a shorted capacitor of wurtzite Al0.86Sc0.14N (0001) between N-ended VN(111) electrodes (8 cation planes thick, ordered alloy with zigzag chains of the rarer cation, rock-salt VN strained to fit the film, abrupt single-domain model, at the interface that the polarization points away from) was studied in r2SCAN+rVV10 (remark: not checked against measurements; an electrode reconstructed), where its N_contacts/A for N(film)–V(electrode) equals 9.9 per nm², its min. contact length (film N to electrode V) equals 1.88 Å, its mean interfacial bond length between film N and electrode V equals 2.11 Å, its N_contacts/A for Al(film)–V(electrode) equals 9.9 per nm², its min. contact length (film Al to electrode V) equals 2.62 Å and its mean interfacial bond length between film Al and electrode V equals 2.82 Å.